{"compound": "cadmium interstitial in amorphous Si3N4", "system": "charge state 0, averaged over cells", "method": "DD-PBE0 on r2SCAN geometries", "remark": "not checked against measurements; a learned potential made the glass; the guest binds to a flaw of the glass in some cells; a lower path may be missing", "migration barrier over 10 Å from the lowest-energy site [eV]": 4.98}
{"compound": "rhombohedral LaAlO3", "space_group": "R-3c", "system": "Sb on Al's site, in its lowest form at each charge", "method": "r2SCAN meta-GGA", "remark": "rough, as the host's stress is far from linear; not checked against measurements", "pressure coefficient of ε(+2/0) − E_V [meV/GPa]": 36, "pressure coefficient of the (+2/0) transition level relative to the conduction band, as depth below the CBM [meV/GPa]": -42}
{"compound": "C on O's site near the interface of amorphous Al2O3 on β-Ga2O3(-201)", "system": "depth 3.4 Å in β-Ga2O3 (from interface 1)", "method": "TASK", "remark": "one site in one model; the same calculation in HSE06 missed its lab check", "defect transition energy (+2/+1) measured upward from the top of the β-Ga2O3 valence band [eV]": 2.13, "defect transition energy (+1/-1) measured upward from the top of the β-Ga2O3 valence band [eV]": 2.18, "defect transition energy (-1/-2) measured upward from the top of the β-Ga2O3 valence band [eV]": 3.37}
{"compound": "hafnon (hafnium silicate)", "system": "Si(Hf)-H(i), net charge +1 e", "method": "r2SCAN meta-GGA", "remark": "such values missed their lab check", "O 1s E_B(defective) − E_B(pristine) in the initial-state picture for an atom 1.6 Å from the defect centre [eV]": 1.04, "O 1s E_B(defective) − E_B(pristine) in the initial-state picture for an atom 1.7 Å from the defect centre [eV]": 1.28, "initial-state ΔE_B(O 1s), defective minus perfect crystal, for a single atom 2.1 Å from the defect centre (lower signed value of 2 site types there) [eV]": -0.23, "O 1s BE shift vs. defect-free bulk in the initial-state approximation (single atom 2.1 Å from the defect centre, higher-valued of 2 environments at this distance) [eV]": 0.88, "O 1s E_B(defective) − E_B(pristine) in the initial-state picture for an atom 2.3 Å from the defect centre [eV]": 1.01, "O 1s E_B(defective) − E_B(pristine) in the initial-state picture for an atom 2.4 Å from the defect centre [eV]": 1.26}
{"compound": "rhodium interstitial in amorphous Y2Si2O7", "system": "q = 0, average of the lowest-energy sites of the cells", "method": "HSE06 on r2SCAN geometries", "remark": "not checked against measurements; a learned potential made the glass", "solution energy relative to an isolated Rh atom [eV]": -1.58}
{"compound": "additional Y atom in phosphosilicate glass (PSG) containing one P atom for every eight Si atoms", "system": "Fermi level at the middle of the band gap", "method": "r2SCAN+rVV10 on r2SCAN geometries", "remark": "not checked against measurements; the glass is a bond-switching model", "energetically favored charge state [e]": 1}
{"compound": "(110) face of bare tantalum", "system": "ordered monolayer of the alkyne C14H26 (R-C≡CH → RCC* + ½ H2, R = dodecyl), 5.21 × 10¹⁴ molecules/cm², 2 per cell", "method": "r2SCAN+rVV10 on rev-vdW-DF2 geometries", "remark": "not checked against measurements", "reaction energy per molecule relative to the uncoated surface and gas-phase molecules (negative = favorable) [eV]": -5.16, "WF of the uncoated surface [eV]": 5.00}
{"compound": "clean (111) surface of platinum", "system": "C atom (in CH2O; bonded to 2 H and O, and to Pt of the surface) of the adsorbed product of the step OMe* → H2C=O* + H* (earlier: OMe is adsorbed alone), coverage 0.94 × 10¹⁴ cm⁻²", "method": "RPBE ΔSCF on r2SCAN+rVV10 geometries", "remark": "not checked against measurements; the program warned about the relaxation's electronic state; the product may have lower forms", "core-level C 1s binding-energy shift (relative to C bonded to 3 H and O in gaseous MeOH, after adding the adsorbate-free surface's work function) [eV]": -2.32}
{"compound": "(0001)-oriented α-Al2O3 with a hydroxylated surface (15.3 bridging OH sites/nm²)", "system": "band of the skeletal bend at CH bonded to two C (mixed with the C-C stretch of CH bonded to two C; bend of CH bonded to two C; the highest in wavenumber of 4 such; one mode per cell) at the reacting site after the step O-H* + SiPh(OMe)3 → O-SiPh(OMe)2* + MeOH, slab model with a cell area of 1.4 nm²", "method": "DFT (PBEsol)", "remark": "not checked against measurements; the product may have lower forms; rough, from few k-points", "IR intensity per cell summed over both in-plane directions [km/mol]": 1.0}
{"compound": "bare monoclinic HfO2(001)", "system": "surface Hf atom (bonded to 6 O; 0.8 Å below the adsorbate-free surface's top heavy atom) beside intact adsorbed CO, coverage 0.95 per nm²", "method": "PBEsol ΔSCF on r2SCAN+rVV10 geometries", "remark": "its lab check passed, but had no case like this; the surface is metastable, as it has a lower form; its calibration, in a metal, may not carry over; a bond of the surface opens; less sure for a transition metal in a compound", "E_B(Hf 4f7/2) (adsorbate-free surface E_vac = 0, calibrated to one experimental line) [eV]": 21.95}
{"compound": "CaO:Sr (rock salt, 1 Sr_Ca in 16 f.u.)", "system": "stress-free, space group Im-3m", "method": "r2SCAN+rVV10", "remark": "not checked against measurements", "effective coordination number of Sr": 6, "largest deviation of Sr from its ideal lattice site [Å]": 0.00, "largest deviation of O from its ideal lattice site [Å]": 0.07}
{"compound": "one antimony atom incorporated on the silicon sublattice of NiSi at 1.6 Å below the Ni/Si-terminated (010) face", "system": "axis convention b < a < c", "method": "RPBE on rescaled rev-vdW-DF2 geometries", "remark": "the same calculation in rev-vdW-DF2 missed its lab check on pure metals; metastable, as a structure with a displaced host atom lies lower", "ΔE for host + SbH3(g) → host with Sb in place of one Si + 3/2 H2(g) + Si(s) [eV]": 0.44, "energy of segregation from the corresponding site 5.0 Å deep to this site (negative if favorable) [eV]": -0.11}
{"compound": "In2O3 with an amorphous structure", "system": "In atom (with a share of the trapped electrons; neighbours O at 2.09, 2.13, 2.27 and 2.29 Å; nearest metal In at 2.82 Å; 2.5 Å from the defect) at interstitial H (charge -1; as a hydroxyl; nearest metals In at 2.5 Å, In at 2.6 Å, In at 2.8 Å, In at 2.9 Å and In at 3.3 Å)", "method": "r2SCAN meta-GGA", "remark": "not checked against measurements; a learned potential made the glass; it may ionize in a larger cell; metals trap two of the electrons, and in HSE06 such forms are almost never as stable as charge +1; without the cell's charged background, about 0.2 eV higher per unit of positive charge; with the core hole its sign may differ", "initial-state chemical shift of the In 1s binding energy from its mean in the defect-free film [eV]": 0.49, "defect-induced initial-state shift in the In 1s binding energy of the same atom [eV]": 0.19}
{"compound": "amorphous In-Ga-Zn oxide (In:Ga:Zn = 2:1:3)", "system": "O atom (of a hydroxyl; neighbours Ga at 1.87 Å (which has 4 O), In at 2.17 Å (5 O); H at 0.996 Å; 1.0 Å from the defect) at an O vacancy holding two H (charge +2; as one H on metal and a hydroxyl; the missing O was bonded to 1 Ga and 3 Zn; nearest metals Zn at 1.9 Å, Zn at 2.0 Å, Zn at 2.3 Å, Ga at 3.1 Å and Zn at 3.4 Å)", "method": "r2SCAN meta-GGA", "remark": "such values missed their lab check; a learned potential made the glass; the sign means little, as η is near 1", "¹⁷O QCC (C_Q) [MHz]": -4.08, "EFG asymmetry parameter η": 0.89}
{"compound": "hexagonal La2O3", "space_group": "P-3m1", "system": "Hf on La's site next to a vacancy of O, charge +1, on the O site with 6 La at 2.73 Å, atom: O with 1 Hf at 2.20 Å, 4 La at 2.67 to 2.79 Å and 2 O at 2.75 to 2.78 Å, 2.2 Å from the defect", "method": "PBEsol ΔSCF on r2SCAN geometries", "remark": "such values missed their lab check", "ΔE_B(O 1s) relative to the same site in the perfect lattice [eV]": 0.26, "O 1s core-level binding energy shift relative to the average over O sites in the perfect crystal [eV]": 0.00}
{"compound": "BN (boron nitride)", "space_group": "#216", "system": "B(N), charge +4, C3v symmetry, atom: the defect's B, with 3 N and 3 B as neighbours", "method": "r2SCAN meta-GGA", "Einstein wavenumber ν̃_E in the stiffest direction with the remaining atoms held fixed [1/cm]": 705, "middle principal Einstein frequency of the atom with the rest of the lattice held fixed [1/cm]": 702, "Einstein-oscillator wavenumber ν̃_E for one atom vibrating along its axis of smallest force constant in an otherwise rigid lattice [1/cm]": 660}
{"compound": "4H-silicon carbide", "space_group": "#186", "system": "Rh(i), 4H polytype, charge 0, spin 1/2, about C1 symmetry, nucleus: C with 4 Si at 1.86 to 1.89 Å, 2.74 Å from the atom with the most spin", "method": "HSE06 hybrid DFT", "A(¹³C) principal value (smallest in magnitude) [MHz]": 13.9, "intermediate-magnitude principal value of the ¹³C hyperfine tensor [MHz]": 14.1, "largest-magnitude principal value of the ¹³C hyperfine tensor [MHz]": 21.7, "core spin-polarisation contribution to the ¹³C Fermi contact term [MHz]": -2.22}
{"compound": "InGaZnO4 (R3m) with Si on 4% of the Ga sites (4.9×10²⁰ cm⁻³)", "system": "crystal with Ga and Zn in separate layers, periodic array of neutral dopants, at the undoped r2SCAN lattice, no spin-orbit coupling", "method": "r2SCAN meta-GGA", "remark": "the same calculation in HSE06 missed its lab check", "Fermi energy E_F above the valence-band maximum (VBM) [eV]": 2.527, "upward shift of the absorption onset energy [eV]": 0.785, "electron conductivity effective mass [m_0]": 0.354, "unscreened Drude plasma energy [eV]": 1.38}
{"compound": "ZB ZnO containing 16.7% cobalt (cation basis)", "system": "0 GPa, Zn40Co8O48 quasirandom supercell, single configuration", "method": "r2SCAN+rVV10", "remark": "an electronic state is unsure", "V/N_cation [Å^3]": 23.37, "total spin magnetic moment per cell, from a ferromagnetic starting configuration [μB]": 24.2}
{"compound": "Ir(Me-amd)(CO)2 adsorbed on Ir(111) precovered with 23.0 B per nm²", "system": "1.61 nm² cell, Me-amd: N,N'-dimethylacetamidinate", "method": "RPBE//rev-vdW-DF2", "remark": "the same calculation in rev-vdW-DF2 missed its lab check on clean surfaces; the layer has a lower arrangement that the search missed; the search may have missed a lower arrangement of the layer", "adsorption energy ΔE_ads (exothermic negative) [eV]": -1.32}
{"compound": "hydroxylated wurtzite ZnO(0001) with 5.6 bridging OH/nm²", "system": "reaction O-In(acac)2* + H2O → O-In(OH)(acac)* + Hacac (co-reactant's ligand exchange; following O-H* + In(acac)3 → O-In(acac)2* + Hacac; the grafted In is bonded to one O and one OH of the surface), 1.08 nm² simulation cell", "method": "ωB97M-V//r2SCAN+rVV10", "remark": "not checked against measurements; the polar slab has an unscreened field", "pre-reaction adsorption energy, negative when bound [eV]": -1.03, "reaction energy from separated reactants to separated products [eV]": 0.95, "energy of reaction from isolated reactants to isolated products, at the best site identified [eV]": 0.84, "energy of the adsorbed products relative to the separated reactants, before desorption [eV]": -0.14, "product desorption energy [eV]": 1.08}
{"compound": "Ru2Al3", "space_group": "#139", "system": "vacancy-mediated migration of Sc, substitutional on the Al site, paired with V_Al", "method": "r2SCAN meta-GGA", "remark": "not checked against measurements", "binding energy of the solute–vacancy pair (positive values mean binding) [eV]": 0.10}
{"compound": "hydroxylated α-cristobalite SiO2(101) (single silanols, 4.9 OH/nm²)", "system": "reaction O-P(NMe2)2* + H2O → O-P(NMe2)(OH)* + HNMe2 (co-reactant's ligand exchange; following O-H* + P(NMe2)3 → O-P(NMe2)2* + HNMe2; the grafted P is bonded to one O of the surface), computational cell spanning 1.63 nm^2", "method": "r2SCAN+rVV10", "vacuum-referenced highest occupied level of the unreacted slab [eV]": -5.69, "lowest unoccupied eigenvalue of the slab prior to the step (E_vac = 0) [eV]": -1.00, "outward dipole change Δμ per cell (TS − initial surface) [e Å]": 0.12}
{"compound": "a bilayer of MoSSe (S-Mo-Se from the bottom) on MoSSe (Se-Mo-S from the bottom) in AbA BcB stacking", "system": "at +2% biaxial strain, sites lettered from the bottom, anions in capitals", "method": "HSE06 on r2SCAN+rVV10 geometries", "remark": "not checked against measurements", "calculated energy band gap [eV]": 0.98}
{"compound": "Cl-capped Ge(111) (Cl:Ge = 1:1 in the top layer) carrying 2.4 adsorbed O per nm²", "system": "in-plane supercell area: 1.25 nm2", "method": "HSE06//r2SCAN+rVV10", "remark": "a rebuilt layer, which a real surface needn't reach; r2SCAN+rVV10 missed its lab check on level shifts", "valence band edge of the top half of the slab, referenced to the vacuum level [eV]": -6.42, "E_LUMO − E_vac for the upper half of the slab [eV]": -5.17}
{"compound": "rhombohedral barium titanate", "system": "W(i)", "method": "r2SCAN meta-GGA", "remark": "the guest may have taken a host atom's site; this charge state isn't settled", "tungsten Bader net charge at a total defect charge of +6 [e]": 3.11, "tungsten Bader net charge at a total defect charge of +5 [e]": 3.11, "tungsten Bader net charge at a total defect charge of +3 [e]": 2.65, "tungsten Bader net charge at a total defect charge of +2 [e]": 2.49}
{"compound": "GaSb (gallium antimonide)", "space_group": "#216", "system": "shear plane (001), shear direction [100], remaining stresses zero", "method": "r2SCAN meta-GGA", "Ga-Sb bond length (most elongated bond of this type) under a shear strain of 0% [Å]": 2.657, "Ga-Sb bond length (most elongated bond of this type) under a shear strain of 1.4% [Å]": 2.662, "Ga-Sb bond length (most elongated bond of this type) under a shear strain of 3.5% [Å]": 2.672, "Ga-Sb bond length (most elongated bond of this type) under a shear strain of 7% [Å]": 2.688, "Ga-Sb bond length (most elongated bond of this type) under a shear strain of 10.5% [Å]": 2.707, "Ga-Sb bond length (most elongated bond of this type) under a shear strain of 14% [Å]": 2.726}
{"compound": "otherwise adsorbate-free Si(001)-(2×1)", "system": "reaction NH2* → NH* + H* (decomposition of an adsorbed fragment; the group's H moves to a surface Si atom that is two bonds from its site, and its N atom bonds to a surface Si atom that is bonded to its site) at the two atoms of one dimer (Si-NH2 and Si-H), 2.36 nm² simulation cell", "method": "transition-state theory on rev-vdW-DF2//r2SCAN+rVV10", "remark": "r2SCAN+rVV10 missed its lab check on barriers; a spin crossing wasn't calculated; its electronic state is in doubt", "lg(k/s⁻¹) at 400 °C": -0.9, "lg(k/s⁻¹) at 600 °C": 2.2, "lg(k/s⁻¹) at 800 °C": 4.2, "lg(k/s⁻¹) at 1000 °C": 5.6}
{"compound": "monolayer MoSe2", "system": "etch step F2(g) → 2 F (together on 1 Se) (F2 breaking its F-F bond), lateral cell size: 1.51 nm²", "method": "rev-vdW-DF2//r2SCAN+rVV10", "remark": "not checked against measurements", "energy change on forming the product from the separated reactants [eV]": -2.15}
{"compound": "gaseous Zr(OMe)4(OH2)", "system": "name: aquatetramethoxozirconium", "method": "G0W0@ωB97X-D3(BJ)//ωB97X-D3(BJ)", "remark": "not checked against measurements", "IE of occupied level 7, numbered from the top with degenerate levels merged [eV]": 15.0, "IE of occupied level 8, numbered from the top with degenerate levels merged [eV]": 15.0, "IE of occupied level 9, numbered from the top with degenerate levels merged [eV]": 15.1, "IE of occupied level 10, numbered from the top with degenerate levels merged [eV]": 15.3, "IE of occupied level 11, numbered from the top with degenerate levels merged [eV]": 15.4, "IE of occupied level 12, numbered from the top with degenerate levels merged [eV]": 15.6}
{"compound": "clean β-Ga2O3(010) slab", "system": "N atom (bonded to 2 C and Hf, and to Ga of the surface; N-C 1.49 to 1.50 Å, N-Hf 2.20 Å, N-surface Ga 2.02 Å) of intact adsorbed HfCp(NMe2)3, coverage 0.73 × 10¹⁴ cm⁻²", "method": "r2SCAN on r2SCAN+rVV10 geometries", "remark": "the surface is metastable, as it has a lower form; partly dissociated, with a bond stretched by over 18%; a bond of the surface opens", "ground-state q_Bader(N) [e]": -1.26, "net Bader charge of the core-ionized nitrogen atom, core-hole charge included [e]": -1.19, "core-hole-induced increase in the adsorbate's Bader electron count (overestimates CT)": 0.28}
{"compound": "F-43m BAs containing 5.7×10²⁰ cm⁻³ of Se_As defects (1.56% of As sites)", "system": "periodic charge-neutral doping, pristine r2SCAN lattice constants, SOC not included", "method": "HSE06 on r2SCAN geometries", "remark": "not checked against measurements", "scattering potential of the dopant for conduction electrons (product of cell volume and r.m.s. matrix element, wave vector change 0.66 Å⁻¹, 0.01 eV from the band edge) [eV Å³]": 2}